HSE06 gives Ga substituting for Zr in m-zirconia (spin magnetic moments of 2 and 1 μB in charge states +1 and 0, respectively, metastable in charge state 0) (remark: the same atoms are lower as another defect; the carrier changes its orbital on the way; from an extrapolated curve; such barriers missed their lab check, and real ones can be far lower) an electron capture barrier from Marcus theory (initial charge state +1) of 2.03 eV.

DD-r²SCAN predicts that Ge on Si's site next to interstitial Si in diamond cubic Si (space group Fd-3m) (net spin 1 μB at charge +1 and 0 μB at charge 0, in a metastable form at charge +1) (remark: it has rearranged away from the named sites; one charge is never the lowest (negative U); one vibration describes it poorly; such barriers missed their lab check, and real ones can be far lower) has an electron capture barrier from Marcus theory (initial charge state +1) of 0.23 eV and a Marcus barrier for valence-band hole capture by the 0 charge state of 0.00 eV.

HISS predicts that the Mg-vacancy pair (Mg(Ga)–v(Ga)) in β-gallium oxide (Ga site of CN 4 (mean Ga–O 1.84 Å) plus Ga site of CN 6 (mean Ga–O 2.00 Å), net spin 1 μB at charge +1, 2 μB at charge 0, metastable at charges +1 and 0) (remark: the same atoms are lower as another defect; may be a broken-symmetry spin state; one charge is never the lowest (negative U); the pair isn't bound at some charges; the carrier's state changes on the way, so the curve is extrapolated; such barriers missed their lab check, and real ones can be far lower) has an electron capture barrier from Marcus theory (initial charge state +1) of 0.93 eV.